Computed values

Calculations on the reaction NH2NH* → NH2* + NH* on N/Ti-terminated TiN(100) with rev-vdW-DF2 (remark: this method missed its lab check) yield an energy barrier for the surface reaction from the adsorbed initial state of 0.89 eV.
With optB88-vdW//rev-vdW-DF2, we obtain for Ti(cyclo[CCHCHCHCH])Cl₃* → TiCl₃* + cyclo[CCHCHCHCH]* on Al-terminated Al₃Ti(110) (remark: the same calculation in rev-vdW-DF2 missed its lab check) an energy barrier for the surface reaction from the adsorbed initial state of 0.66 eV.
With optB88-vdW//rev-vdW-DF2, we obtain for *CH₃CHCHC → *CH₂CHCHC + *H on C54-TiSi₂(111) (Si-terminated) (remark: the same calculation in rev-vdW-DF2 missed its lab check; the surface itself rearranges) an energy barrier for the surface reaction from the adsorbed initial state of 1.19 eV.
Calculations on the reaction CH2N* → CH2* + N* on N-terminated ε-TaN(10-11) with r²SCAN+rVV10//rev-vdW-DF2 (remark: the same calculation in rev-vdW-DF2 missed its lab check) yield an energy barrier for the surface reaction from the adsorbed initial state of 1.69 eV.